First-principles data

CoNiIr (space group Imm2)
functional: r²SCAN
unscreened free-carrier plasma energy ħω_p: 5.55 eV
minimum principal-axis bare plasma energy ħω_p,min: 4.54 eV
lowest plasmon frequency: 21.67 eV
localized surface plasmon resonance quality factor −ε_1/ε_2 at 633 nm: 0.44
solar absorptance α_s (opaque): 29 %
visible light transmittance of a 10 nm film: 15 %

ScMgZn (space group P-62m, hexagonal)
functional: r²SCAN
reflectivity at 450 nm: 53 %
reflectivity at 550 nm: 62 %
reflectivity at 633 nm: 66 %
reflectivity at 650 nm: 66 %